DFT results

Formula & Space group & Theory & Calculated E_g^dir [eV] \\
\hline
ZrCuPS & P3m1, No. 156 & HSE06 & 1.06 \\